Calculated properties

La4Te7 (#111) by r2SCAN+rVV10 => bulk elastic modulus 55 GPa
Ba4Zr3O10 (I4/mmm) by r²SCAN => r2SCAN phonon thermal conductivity in the a direction at room temperature from Boltzmann transport theory 3.58 W/m-K, r2SCAN lattice thermal conductivity κ_L in the b direction at room temperature from the phonon Boltzmann equation 3.58 W/m-K, c-axis lattice thermal conductivity at room temperature from the Boltzmann transport equation with r2SCAN 2.09 W/m-K, Λ_50 at room temperature (phonon BTE, r2SCAN) 3.1 nm, r2SCAN-BTE orientationally averaged lattice thermal conductivity at room temperature in the isotopically pure limit 3.09 W/m-K, four-phonon (4ph) share of scattering among the phonons responsible for heat transport at room temperature from the Peierls–Boltzmann equation in r2SCAN 19.7 %
C4N3Ti8 (#12) by r2SCAN, from the optical spectrum => free-carrier plasma energy 3.58 eV
powellite (calcium molybdate) by r2SCANh => ε_inf 3.61, frequency of the softest optical mode at the Brillouin-zone center 115 cm-1, highest phonon frequency at Γ with the non-analytical term correction 935 cm-1
NbMn2B4 (Immm) by Meep, on r2SCAN => wire-grid polarisation extinction ratio for 365 nm light 28.9 dB, pass-axis transmittance of the wire grid at 365 nm 65 %
Cu3Au-type InMg3 by G0W0@r2SCAN => excited-electron lifetime at 2 eV from one-shot GW 8.9 fs, inelastic mean free path (IMFP) of 2 eV electrons from G₀W₀ 11.7 nm, inelastic mean free path (IMFP) of 5 eV electrons from G₀W₀ 2.6 nm, quasihole lifetime at 2 eV from one-shot GW 6.6 fs, hole λ_inel (2 eV, G₀W₀) 7.6 nm
DyMgPd (#189) by r2SCAN, for the best-conducting or the mean polarisation (remark: above a zero of ε1 at 3.20 eV that is too damped to count) => lowest plasmon energy (best-conducting or mean polarization) 11.83 eV
Fe4O11Sr4(021) surface (#65) by r²SCAN => E_surf 1.16 J m-2
CaO4Rh2 (#62) by PBE0 => magnetic moment per atom 0.00 μ_B/atom
scheelite strontium tungstate (#88) by phonons at Γ and the response to a field (r2SCAN+U) => static dielectric constant used in AMSET 8.7, effective polar optical phonon energy ħω_po 44 meV
potassium trithiostannate (K2SnS3) (#2) by HSE06 with spin-orbit coupling, on the junction's k-mesh => theoretical E_g of the junction material (with SOC) 3.38 eV
N2Sc3Si(10-11) surface (#194) by r²SCAN => E_surf 1.63 J m-2
Ca2V3O8 (C2/m) by HSE06 with independent particles => HSE06 high-frequency dielectric constant in the independent-particle approximation 4.34, optical absorption coefficient at 193 nm (HSE06 bands) 50.80 per μm
O6SbTiY (#149) by r²SCAN => D_calc 5.23 g cm⁻³, decomposition energy ΔE_d (compound minus competing phases) 20 meV per atom, cohesive energy 6.00 eV atom⁻¹
Bi2Sc6Tc (#189) by r²SCAN => cell volume per atom 23.4 A^3/atom
Ru2W (#11) by r2SCAN+rVV10 => bulk elastic modulus 331 GPa
InPSeZn (#160) by r2SCAN+rVV10 => LTC in the direction of easiest heat flow at room temperature from the phonon Boltzmann equation at the r2SCAN level 16.43 W/m-K
BNbRu(211) surface (#51) by r²SCAN => E_surf 3.00 J m-2
Ag2HgSiTe4(103) surface (#82) by r2SCAN+rVV10 => E_surf 0.42 J m-2
cadmium diphosphide (CdP2) (#33) by evGW0 => theoretical band gap 2.24 eV [experimental value: CdP2 (phase not stated): band gap 2.02 eV]
Ge4LiOs (#140) by r²SCAN => D_calc 8.49 g cm⁻³, decomposition energy ΔE_d (compound minus competing phases) 12 meV per atom, cohesive energy 4.32 eV atom⁻¹, D(E_F) 0.30 per eV per atom
As2MgMn2 (#164) by r²SCAN => shear modulus G 29 GPa, elastic modulus 76 GPa
CaCu10Zn2(101) surface (#69) by r²SCAN => E_surf 1.40 J m-2
Zn2InGaO5 (P63/mmc) by r²SCAN => cell volume per atom 11.7 A^3/atom